1. AlN(0001), with NH2 on three in four of the top Al atoms and NH3 on the rest, reaction N-H* + Ru(PhEt)(Et-chd) → N-Ru(Et-chd)(PhEt·H)* (Ru(PhEt)(Et-chd) = (1-ethyl-1,4-cyclohexadiene)(ethylbenzene)ruthenium), 1.00 nm² cell: r2SCAN+rVV10 (remark: includes a surface proton's move; the polar slab has an unscreened field) final-state (FS) bond length of the new H–C bond 1.09 angstrom, final-state (FS) bond length of the new Ru–N bond 2.26 angstrom
2. bare (010) surface of NiSi (space group Pnma, b < a and b < c), Br atom (bonded to Si; one of 3 alike) of intact adsorbed SiBr4, coverage 0.89 × 10¹⁴ cm⁻²: PBEsol ΔSCF on r2SCAN+rVV10 geometries (remark: its lab check passed, but had no case like this; the thin slab distorts; the surface is metastable, as it has a lower form; at best metastable, as a reacted form is lower; a charge-transfer final state, so the main line may lie higher) Br 3d5/2 binding energy (referenced to the Fermi level, calibrated to one measured line) 70.46 eV
3. gaseous MnF, name: manganese monofluoride: ωB97M-V//ωB97X-D3(BJ) positive-ion energy change on relaxing from the neutral's geometry -0.12 eV, energy change of the anion on relaxation from the neutral geometry -0.03 eV
4. single Cu adatom at an A-type step on Cu(111) with W in every other edge site: GGA-PBEsol (remark: the added element's arrangement is assumed) closest Cu contact distance at the base of the step 2.38 angstrom, Bader charge at the step's foot -0.06 e, magnitude of the Hirshfeld spin moment at the step's foot 0.00 Bohr magnetons
5. V_O near the SiO2/4H-SiC interface, polar (0001) and (000-1) faces, 3.1 Å into the amorphous SiO2 from interface 1, the Si face, (0001), of 4H-SiC against SiO2, total charge 0, reaction: Si-Si + H2 → Si-H + H-Si: r2SCAN+rVV10 + transition-state theory with a kT/h prefactor (remark: one path at one site in one model; not checked against measurements) log10(k_f/s⁻¹) with zero-point energy correction at 125 °C -7.1, log10(k_f/s⁻¹) with zero-point energy correction at 400 °C 1.3, log10 of the backward rate constant in s⁻¹, including ZPE correction, at 125 °C -16.7, log10 of the backward rate constant in s⁻¹, including ZPE correction, at 400 °C -4.4
6. otherwise H-covered Si0.5Ge0.5(001)-2×1, strained to the lattice of Si (−2.0%), reaction SiHCl3(g) → SiHCl2* + Cl* (dissociative adsorption; SiHCl2 goes to the Ge atom and Cl to the Si atom) at the two atoms of one dimer (bare Si and bare Ge), 2.36 nm² cell: transition-state theory on r2SCAN+rVV10 (remark: this method missed its lab check on barriers; a barrierless path may exist; one random arrangement of the alloy) decadic logarithm of the rate per available site in 1/s, from the gas phase over the barrier, at 1 Torr and 400 °C 1.4, decadic logarithm of the rate per available site in 1/s, from the gas phase over the barrier, at 1 Torr and 600 °C 1.4, decadic logarithm of the rate per available site in 1/s, from the gas phase over the barrier, at 1 Torr and 800 °C 1.4, decadic logarithm of the rate per available site in 1/s, from the gas phase over the barrier, at 1 Torr and 1000 °C 1.5, log10 of the rate coefficient in s⁻¹ for crossing the barrier out of the adsorbed state at 400 °C 9.7, log10 of the rate coefficient in s⁻¹ for crossing the barrier out of the adsorbed state at 600 °C 10.1
7. the gas-phase reaction Fe(C6H6)(C4H6) → Fe(C6H6) + butadiene, C4H6: butadiene: ωB97M-V//PBE0-D3(BJ) (remark: not checked against measurements; the functionals disagree widely; spin-contaminated) DH_298 (bond dissociation enthalpy) 208.6 kJ/mol, Gibbs energy change on reaction at 298 K and 1 bar 150 kJ/mol, Gibbs energy change on reaction at 500 K and 1 bar 109 kJ/mol, Gibbs energy change on reaction at 700 K and 1 bar 68 kJ/mol
8. β-Si3N4(0001) termination carrying 6.0 NH2 + 6.0 NH per nm², Cl atom (in Cl3Hf; bonded to Hf) of the adsorbed product of the step N-H* + HfCl4 → N-HfCl3* + HCl, coverage 0.67 × 10¹⁴ cm⁻²: r2SCAN ΔSCF on r2SCAN+rVV10 geometries (remark: its lab check passed, but had no case like this; the product may have lower forms) Cl 2p3/2 XPS peak position on a binding-energy scale zeroed at the adsorbate-free surface's vacuum level and calibrated with one measured line 202.13 eV
9. gas-phase reaction [In(OSiMe3)3]2 → 2 In(OSiMe3)3: ωB97M-V//PBE0-D3(BJ) (remark: not checked against measurements) enthalpy of dissociation at 298 K 268.4 kJ/mol, Gibbs energy change on reaction at 298 K and 1 bar 193 kJ/mol, Gibbs energy change on reaction at 500 K and 1 bar 140 kJ/mol, Gibbs energy change on reaction at 700 K and 1 bar 88 kJ/mol
10. reaction Ru(cymene)(tmm)* → Ru(cyclo[C(C(CH3)2)CHCHC(CH3)CHCH])(tmm)* + H* on Ru(0001), cymene: p-cymene, tmm: trimethylenemethane: harmonic transition-state theory on optB88-vdW//rev-vdW-DF2 (remark: the same calculation in rev-vdW-DF2 missed its lab check on barriers) 200 °C forward rate constant, log10(k/s⁻¹) 10.7, 300 °C forward rate constant, log10(k/s⁻¹) 11.1, 400 °C forward rate constant, log10(k/s⁻¹) 11.3, log10 k_b (s⁻¹ per site, unit coverages) at 300 °C -15.0, log10 γ at 300 °C, γ = reaction probability per gas-surface collision 0.0
11. F-atom loss on electron ionization of gaseous CF2ClCF2Cl (products: CF2ClCFCl⁺ + F + 2 e⁻), parent molecule: 1,2-dichlorotetrafluoroethane: PBE0-D3(BJ)//ωB97X-D3(BJ) thermodynamic threshold energy at 0 K 13.45 eV
12. B-doped Si (Fd-3m, 2.3×10²⁰ cm⁻³, 0.463 at.% substitutional B), periodic neutral impurities, r2SCAN lattice of the undoped host, spin-orbit coupling neglected: LAK on r2SCAN geometries (remark: the same calculation in HSE06 missed its lab check) optical (conductivity) effective mass of holes 0.351 m_e, unscreened free-carrier plasma energy 0.949 eV
13. hydroxylated α-quartz SiO2(0001) with 9.7 geminal silanols per nm², etch step (*O)2SiF(OH) + HF(g) + H2O(g) → (*O)SiF2(OH) + *OH + H2O(g) (HF breaking the Si-O back bond, with H2O as the proton's relay), 1.44 nm^2 surface supercell: r2SCAN+rVV10 (remark: the saddle covers only a later part of the step) Bader charge of the reacting Si atom in the activated complex 3.36 e, Bader charge of the reacting F atom in the activated complex -0.88 e
14. InGaZnO4 (space group P2/m), Zr on Ga's site, with its cations ordered, in its lowest form at each charge: DD-r2SCAN (remark: not checked against measurements) Ω_rel for q = +1 with E_F at the valence-band maximum 11.7 Å³, defect relaxation volume in charge state +1 at E_F = E_CBM 15.4 Å³, biaxial strain coefficient of the formation energy ((001) plane, tensile strain positive) in charge state +1, Fermi energy at the valence-band maximum 33 meV/%, formation energy strain slope, uniaxial tension ∥ [100], q = +1, E_F − E_VBM = 0 12 meV/%
15. anatase TiO2 with 1 Ca for Ti and 1 O vacancy in 16 formula units, lowest arrangement found, stress-free, space group P1, the ideal anatase cell's axes a ≤ b: GGA-PBEsol (remark: the same calculation in r2SCAN+rVV10 missed its lab check; functionals give different space groups; the cell is polar, so this may be a frozen ferroelectric's response) frequency of the a-polarised soft phonon 123 1/cm, wavenumber of the soft transverse optical phonon polarised along b 247 1/cm, soft-mode frequency along the c axis 314 1/cm, proportion of the ionic dielectric response along a arising from the soft phonon 0.25, ratio of the soft-mode dielectric strength to the ionic permittivity along b 0.24, relative weight of the soft mode in the phonon part of the permittivity (E ∥ c) 0.21
16. vapor-phase ligand metathesis of SiCl4 with Si2H6 giving SiHCl3 and SiH3SiH2Cl: ωB97X-D3(BJ) ΔS of reaction at 1 bar and 298 K 30.5 J/(mol K), ΣZPE(products) − ΣZPE(reactants) 3.6 kJ/mol